- (11-20) 180° domain boundary of R3c LiNbO3, Y wall at +3% equibiaxial strain transverse to P_s: r2SCAN+rVV10 average lithium bond length within a domain 2.194 angstrom, average niobium bond length within a domain 2.012 angstrom, l_av(Li), domain wall 2.206 angstrom, l_av(Nb), domain wall 2.002 angstrom, mean bond length of Li at the moving wall's transition state 2.192 angstrom, mean bond length of Nb at the moving wall's transition state 2.003 angstrom
- (11-20) 180° domain boundary of R3c Li0.841Na0.159NbO3, the Y wall, one random arrangement of 220 sites: r2SCAN+rVV10 average lithium bond length within a domain 2.158 angstrom, average niobium bond length within a domain 2.004 angstrom, average sodium bond length within a domain 2.288 angstrom, l_av(Li), domain wall 2.174 angstrom, l_av(Nb), domain wall 1.993 angstrom, l_av(Na), domain wall 2.328 angstrom
- wurtzite LiI, 180° domain wall, (11-20) wall plane, polarity boundary, armchair orientation: r2SCAN+rVV10 average lithium bond length within a domain 2.752 angstrom, l_av(Li), domain wall 2.754 angstrom, mean bond length of Li at the moving wall's transition state 2.744 angstrom